Calculated properties

- single Ga-for-Si substitution in the surface plane of Ti5Si3(0001) with mixed Si/Ti termination: rev-vdW-DF2 height of Ga relative to the top atomic plane of the clean surface 0.22 Å, displacement Δr of Ga from its nominal lattice site 0.23 Å, shortest Ga–Ti distance 2.62 Å, AIM atomic charge q_Ga -1.06 e, maximum atomic displacement d_max in the host 0.11 Å